DFT results

Task: estimate the harmonic transition-state theory on rev-vdW-DF2 result for acac_ad + CH3OH_ad → Hacac_ad + CH3O_ad on the (111) surface of Rh (Hacac: acetylacetone (enol), acac: acetylacetonate) (remark: this method missed its lab check on barriers; a lower minimum lies just before the saddle).
Answer: log10 of the forward rate constant in s⁻¹ (200 °C, per site at unit coverages) 9.6, log10 of the forward rate constant in s⁻¹ (300 °C, per site at unit coverages) 9.9 and log10 of the forward rate constant in s⁻¹ (400 °C, per site at unit coverages) 10.1

Task: estimate the r²SCAN+rVV10 result for a free-standing (-111) film of 6 cation layers cut from monoclinic (P21/c) Hf0.5Zr0.5O2 (Hf and Zr in alternate planes, bare) (remark: not checked against measurements).
Answer: mean bond length in cation layer 1 (counted from the surface, mean of both faces) 2.115 Å, mean bond length in cation layer 2 (counted from the surface, mean of both faces) 2.134 Å and mean bond length in cation layer 3 (counted from the surface, mean of both faces) 2.133 Å

Task: estimate the r²SCAN result for Ir (Fm-3m) (uniaxial deformation normal to the (100) planes, Poisson effect suppressed).
Answer: true tensile stress (at 1.2% tensile strain) 7.33 GPa, true tensile stress (at 3% tensile strain) 17.3 GPa, true tensile stress (at 6% tensile strain) 31.3 GPa and true tensile stress (at 9% tensile strain) 42.0 GPa

Q: What does r²SCAN with HSE06 band edges give for substitutional zirconium on the lead site (Zr_Pb) in tetragonal TiPbO3 (P4mm)?
A: The zero phonon line (hole capture at charge +1) is 2.80 eV, the relaxation energy (hole capture at charge +1) is 0.66 eV, the mean phonon energy (hole capture at charge +1) is 81 meV, the lower bound on the Huang Rhys factor (hole capture at charge +1) is 8.2, the classical barrier to nonradiative capture (hole capture at charge +1) is 1.74 eV and the emission width at 300 K (hole capture at charge +1) is 0.57 eV.

Task: estimate the rev-vdW-DF2//r²SCAN+rVV10 result for the initially bare anatase TiO2(101) surface at an adsorbed HF coverage of 0.9 nm⁻² (A = 1.16 nm² per surface cell).
Answer: shift of the vacuum level from the unmodified surface (against the potential deep in the slab) 0.08 eV

Q: What does r²SCAN give for substitutional selenium on the oxygen site (Se_O) in hexagonal La2O3 (1a site, nearest neighbours 6 La + 6 O, d_avg = 2.94 Å) (remark: may be far off, from a poor partition)?
A: The Bader charge of the Se atom (defect charge 0) is -1.23 e and the Bader charge of the Se atom (defect charge -1) is -1.24 e.

Q: What does LAK on r²SCAN geometries give for an In atom (bonded to 5 O at 2.04 to 2.33 Å) in In-Ga-Zn oxide (amorphous, 2:3:1 metal atomic ratio) (defect-free, melt-quenched sample 2) (remark: such values missed their lab check, which had only other elements; a learned potential made the glass)?
A: The quadrupole coupling C_Q of ¹¹⁵In is -215 MHz.

Q: What does HSE06 give for ruthenium atom replacing sulfur in a free-standing 2H-MoS2 monolayer (remark: such values missed their lab check)?
A: The transition level above valence band (+1/0) is 0.46 eV, the transition level below conduction band (+1/0) is 1.76 eV and the transition level relative to the vacuum level (+1/0) is -5.91 eV.

Q: What does ωB97M-V//r²SCAN+rVV10 give for the reaction Mo(CO)6 → Mo(CO)5* + CO at a full inhibitor layer of ethanol (bound by EtOH + OH* → C2H5O* + H2O; 5.4 per nm²), less one molecule per cell, on amorphous Al2O3 film surface with an areal OH density of 7.2/nm² (slab cell with a surface area of 1.11 nm²) (remark: not checked against measurements; an unconfirmed saddle; one patch of a glass that a learned potential made; the slab has a lower form)?
A: The transition-state energy (relative to the separated reactants) is 2.47 eV and the activation barrier (from the adsorbed state) is 3.28 eV.

Q: What does RPBE//r²SCAN+rVV10 give for the etch step (*Si)GeF3 + H(g) → *Si• + GeHF3(g) (H• breaking the last Ge-Si back bond, from the Ge side; once the site has reacted with 2 F2) on Si0.5Ge0.5(100)-(2×1) surface, each dimer atom capped by one F (initial bond lengths at one Ge site: Ge–F 1.70, 1.74, 1.75 Å, Ge–Si 2.38 Å, cell area 1.22 nm²) (remark: not checked against measurements; one random arrangement of the alloy)?
A: The adsorption energy before reaction (negative if bound) is 0.03 eV and the reaction energy (from the separated reactants to the separated products) is -2.29 eV.

Q: What does r²SCAN give for substitutional Sn on the Ti site in amorphous Ti42Si8N50 (mean value over the sites sampled) (remark: not checked against measurements; a learned potential made the glass)?
A: The substitution energy (against bulk Sn and bulk Ti) is 4.42 eV.

Task: estimate the RPBE result for interstitial palladium (Pd_i) in Al3Pd2 (P-3m1) (remark: the same calculation in r2SCAN missed its lab check on diffusion in compounds; a lower path may exist).
Answer: migration barrier (along c) 4.10 eV and activation energy of diffusion, formation plus migration (along c, stoichiometric crystal at 300 °C) 4.61 eV

Task: estimate the HSE06 (partly with r²SCAN force constants) + T-matrix and Boltzmann transport result for Au on Si's site in 3C-SiC (F-43m) (neutral, 3 unpaired electrons, 1e20 defects/cm³) (remark: the same calculation in r2SCAN missed its lab check; leaves out scattering by the defect's spin or reorientation; from a small supercell, whose images affect the defect strongly).
Answer: lattice thermal conductivity at 200 K 205 W/(m K), lattice thermal conductivity at 400 K 151 W/(m K) and lattice thermal conductivity at 600 K 117 W/(m K)

Task: estimate the r²SCAN+rVV10 result for tricarbonyl(trimethylenemethane)ruthenium adsorbed on a full inhibitor layer of benzotriazole (bound by benzotriazole → C6H4N3* + ½ H2; 5.0 per nm²), less one molecule per cell, on TiN(100) (clean surface) (slab cell with a surface area of 1.78 nm²).
Answer: shortest distance from the molecule's H to an inhibitor's H 2.22 Å, height of the precursor's Ru above the undisturbed layer's top heavy atom 3.3 Å and net Bader charge of the adsorbed molecule 0.00 e

Q: What does HISS give for interstitial N in monoclinic HfO2 (P21/c) (net spin 0 μB at charge -1 and 1 μB at charge -2) (remark: a lower electronic state was found; one charge is never the lowest (negative U); such values missed their lab check)?
A: The relaxation energy (charge -1, from the geometry of charge -2) is 3.36 eV.

Task: estimate the PBE0-D3(BJ) result for the gas-phase reaction Ir(iPr-amd)3 → Ir(iPr-amd)2 + iPr-amd (iPr-amd: N,N'-diisopropylacetamidinato).
Answer: shortest Ir-N distance to the leaving ligand in the reactant 2.080 Å, longest Ir-N distance to the leaving ligand in the reactant 2.086 Å, total Wiberg-Mayer bond order to the leaving ligand 0.94, Bader charge on the leaving ligand in the reactant -0.42 e and electronic dissociation energy to unrelaxed fragments 530 kJ/mol

Task: estimate the RPBE on rescaled PBEsol geometries result for the (110) surface of NiSi2 (fluorite structure, unreconstructed, terrace ending in a whole Si-Ni-Si layer, vicinal to (111), second lowest-energy edge termination in PBEsol at midway chemical potentials, whose least coordinated atom is Ni with 4 neighbours, with 1 fewer Si atom per period than the crystal and its terraces would have) (remark: not checked against measurements).
Answer: work function 4.45 eV

Task: estimate the r²SCAN+rVV10//rev-vdW-DF2 result for the reaction RuCl2(CO)3(g) + 1/2 N2H4(g) → Ru(s) + 3 CO(g) + 1/2 N2(g) + 2 HCl(g) (remark: this method missed its lab check, putting depositions too far uphill).
Answer: electronic reaction energy 2.40 eV, reaction free energy with each gas at 1 bar (200 °C) -0.59 eV, reaction free energy with each gas at 1 bar (300 °C) -1.13 eV and reaction free energy with each gas at 1 bar (400 °C) -1.66 eV

Q: What does HSE06 on r²SCAN geometries give for an O atom (bonded to 1 In, 2 Ga and 1 Zn; 3.17 Å from the defect) at an O vacancy holding one H (charge +1; as H on metal; the missing O was bonded to 3 Ga; nearest metals Ga at 1.9 Å, Ga at 2.3 Å, Ga at 2.3 Å, Zn at 2.5 Å and Ga at 3.4 Å) in amorphous In-Ga-Zn oxide (In:Ga:Zn = 1:2:1) (remark: such values missed their lab check; a learned potential made the glass)?
A: The quadrupole coupling C_Q of ¹⁷O is 1.77 MHz.

Task: estimate the transition-state theory on optB88-vdW//r²SCAN+rVV10 result for the reaction O-H* + Ru(acac)2(CO)2 → O-Ru(acac)(CO)2* + Hacac (Ru(acac)2(CO)2 = bis(acetylacetonato)dicarbonylruthenium) on β-Si3N4(0001) surface with OH and NH densities of 6.0 and 6.0 nm⁻², respectively (1.50 nm² slab cell, gas phase at 10 Pa) (remark: r2SCAN+rVV10 missed its lab check on sticking probabilities; the saddle may be that of another motion; the slab has a lower form).
Answer: log10 of the net rate per site in s⁻¹, ignoring competing reactions (150 °C) -4.7, log10 of the net rate per site in s⁻¹, ignoring competing reactions (250 °C) -3.8, log10 of the net rate per site in s⁻¹, ignoring competing reactions (350 °C) -3.5 and log10 of the net rate per site in s⁻¹, ignoring competing reactions (450 °C) -3.3

Task: estimate the r²SCAN result for an In atom (neighbours O at 2.09, 2.13, 2.13, 2.14 and 2.18 Å; nearest metal Zn at 3.02 Å; 2.79 Å from the defect) at interstitial H (charge 0; as H on metal; nearest metals Zn at 1.7 Å, In at 2.0 Å, Zn at 2.7 Å, In at 2.8 Å and Zn at 3.2 Å) in amorphous In-Ga-Zn oxide (In:Ga:Zn = 1:1:4) (remark: a learned potential made the glass; the structure isn't a minimum in HSE06; this form is never the stable one in HSE06).
Answer: net s spin on the atom (in its PAW sphere) -0.002 electrons, net p spin on the atom (in its PAW sphere) -0.002 electrons and net d spin on the atom (in its PAW sphere) 0.000 electrons

Task: estimate the r²SCAN+rVV10 result for vacancy-compensated La-doped Hf0.5Zr0.5O2 (monoclinic, P21/c) with 12.5% La on cation sites and 3.12% vacancies on O sites (in-plane lattice fixed to the polar phase's (111) plane at +2% biaxial strain, most stable orientation of this phase, one Hf14Zr14La4O62 special quasirandom structure).
Answer: volume per cation site 35.11 Å³ and mean in-plane stress (positive if tensile) -1.8 GPa

Q: What does r²SCAN+rVV10 with HSE06 band edges give for interstitial W in AlSb (F-43m) (with the pure elements as reservoirs) (remark: a lower state may be missing; not checked against measurements)?
A: The formation energy with Fermi level in mid gap is 4.05 eV and the most stable charge with Fermi level in mid gap is 0.00 e.

Q: What does LAK with a full core hole on r²SCAN geometries give for an O atom (neighbours Ga at 1.86 Å (which has 5 O), Ga at 1.91 Å (5 O), In at 2.15 Å (5 O)) in In-Ga-Zn oxide (amorphous, 2:1:2 metal atomic ratio) (pristine, quenched model 1, 1 eV broadening, energies calibrated against the measured ZnO peak) (remark: not checked against measurements; a learned potential made the glass)?
A: The peak cross-section of the O K-edge absorption (1st of 3 peaks) is 1.07 Mb, the peak cross-section of the O K-edge absorption (2nd of 3 peaks) is 0.82 Mb and the peak cross-section of the O K-edge absorption (3rd of 3 peaks) is 0.73 Mb.